Calculated properties

Compound, Symmetry, System, Method, "Computed direct gap E_g,dir [eV]"
TiSn4S5Se5, #8, "2D sheet, 1 layer", HSE06+D3(BJ), 1.417
SrSn2Te3, Immm, "(100) surface, 9.1 Å film", r²SCAN+SOC, 1.085
Zn3S2Se, #156, "(11-20) surface, 5.8 Å film", HSE06@PBE, 3.377
Cs2NH5, #8, "(010) surface, 6.6 Å film", sX-LDA, 2.949